Calculated properties

At the ωB97M-V//ωB97X-D3(BJ) level, Ir(CO)(NH₃)⁻(g) → Ir(CO)⁻(g) + NH₃(g) (remark: not checked against measurements; unsure, as CCSD(T) disagrees; includes a large, rough spin-orbit shift) shows a reaction energy for dissociation at 0 K of 1.11 eV.

At the ωB97M-V//ωB97X-D3(BJ) level, the dissociation of gas-phase LaCl₃(AsH₃)⁺ into LaCl₂(AsH₃)⁺ and Cl (remark: not checked against measurements) shows a reaction energy for dissociation at 0 K of 1.63 eV.

At the ωB97M-V//ωB97X-D3(BJ) level, the gas-phase dissociation CHClBr⁺ → CClBr + H⁺ (remark: not checked against measurements) shows a reaction energy for dissociation at 0 K of 9.01 eV.

According to ωB97M-V//ωB97X-D3(BJ), the gas-phase dissociation SnMe3(Me-amd)⁺ → SnMe3 + Me-amd⁺ (rearranged) (Me-amd: N,N'-dimethylacetamidinato) (remark: not checked against measurements) has a reaction energy for dissociation at 0 K of 4.22 eV.